Computed values

When Mn_Sc in AlSc (Pm-3m) is calculated with optB86b-vdW on r2SCAN geometries (remark: not checked against measurements), the solution energy of Mn relative to bulk Mn and bulk Sc is 1.14 eV.

When an Rh atom inserted into amorphous La2O3 (charge state q = +3, electron chemical potential at midgap, average over the cells' most stable sites) is calculated with PBEsol on r2SCAN geometries (remark: not checked against measurements; a learned potential made the glass; the glass settled further in some cells), the solution energy relative to bulk Rh is 2.86 eV and the solution energy relative to a free rhodium atom is -3.81 eV.

When Y on Rh's site in Rh (Fm-3m) is calculated with PBEsol on r2SCAN geometries (remark: not checked against measurements), the solution energy of Y relative to bulk Y is -0.74 eV.

When Ga on Al's site in NbAl3 (I4/mmm) (the lowest of the inequivalent sites) is calculated with RPBE on r2SCAN geometries (remark: not checked against measurements), the solution energy of Ga relative to bulk Ga and bulk Al is 0.11 eV.

When Bi on W's site in WC (P-6m2) (rich limits set by the pure elements or spontaneous vacancies, ignoring other compounds) is calculated with PBEsol on r2SCAN geometries (remark: not checked against measurements), the dissolution energy of Bi from bulk Bi (W-rich) is 8.17 eV and the dissolution energy of Bi from bulk Bi (C-rich) is 7.68 eV.

We ran optB86b-vdW on r2SCAN geometries on Re_Al in AlMo3 (Pm-3n) (remark: not checked against measurements) and found that its solution energy of Re relative to bulk Re and bulk Al is 1.53 eV.

When an Ag atom inserted into amorphous Al3O3N (charge state q = +1, electron chemical potential at midgap, average over the cells' most stable sites) is calculated with DFT (r2SCAN) (remark: not checked against measurements; a learned potential made the glass), the solution energy relative to bulk Ag is 1.74 eV and the solution energy relative to a free silver atom is -1.13 eV.

We ran DFT (r2SCAN) on Ta_i in molybdenum mononitride (Pnma) (remark: not checked against measurements; the perfect host can distort, which makes this less sure; it pushes an atom of Mo off its site) and found that its solution energy of Ta relative to bulk Ta is 7.00 eV.

We ran RPBE on r2SCAN geometries on Be_Ti in titanium trialuminide (I4/mmm) (remark: not checked against measurements) and found that its solution energy of Be relative to bulk Be and bulk Ti is 2.88 eV.

We ran RPBE on r2SCAN geometries on Au incorporated on the N sublattice in vanadium(III) nitride (P-6m2) (Δμi ≤ 0 and vacancy E_f ≥ 0 as the only bounds on the rich limits, no limits from other compounds) (remark: not checked against measurements) and found that its dissolution energy of Au from bulk Au (V-rich) is 8.71 eV and its dissolution energy of Au from bulk Au (N-rich) is 10.65 eV.

We ran DFT (r2SCAN) on W_Si in rhodium monosilicide (Pnma) (remark: not checked against measurements) and found that its solution energy of W relative to bulk W and bulk Si is 3.66 eV.

We ran PBEsol on rescaled r2SCAN geometries on phosphorus trapped by the titanium vacancy in dititanium nitride (P42/mnm) (V_Ti-trapped P, 5 Ti/1 N coordination, host N relaxed away from lattice sites, V_Ti formation counted, referenced to P2(g) and pure Ti) (remark: not checked against measurements) and found that its solution energy E_sol excluding zero-point energy is 2.16 eV and its ZPE-corrected solution energy (ZPE from r2SCAN) is 2.19 eV.

We ran DFT (r2SCAN) on Mg on Rh's site in RhAl (Pm-3m) (rich limits set by the pure elements or spontaneous vacancies, ignoring other compounds) (remark: not checked against measurements) and found that its dissolution energy of Mg from bulk Mg (Rh-rich) is 2.70 eV and its dissolution energy of Mg from bulk Mg (Al-rich) is 0.91 eV.

We ran RPBE on rescaled r2SCAN geometries on C trapped at a vacancy of Si in NbSi2 (P6222) (C next to 3 Si, including the vacancy's formation, C taken from CH4 with release of H2, removed Si referred to the pure element) (remark: not checked against measurements) and found that its solution energy E_sol excluding zero-point energy is 4.84 eV and its ZPE-corrected solution energy (ZPE from r2SCAN) is 4.28 eV.

When an extra Mo atom in amorphous Zn2SiO4 (charge +3, Fermi level at mid-gap, mean over cells' lowest sites) is calculated with DFT (r2SCAN) (remark: not checked against measurements; a learned potential made the glass), the solution energy relative to bulk Mo is -0.33 eV.

When Cd_Ta in tantalum mononitride (P-62m) (lowest of the nonequivalent sites, elemental-reference or zero-vacancy-energy bounds for the rich limits, equilibrium with other compounds disregarded) is calculated with PBEsol on r2SCAN geometries (remark: not checked against measurements; may not be converged with the cell's size), the dissolution energy of Cd from bulk Cd (Ta-rich) is 4.17 eV and the dissolution energy of Cd from bulk Cd (N-rich) is 1.48 eV.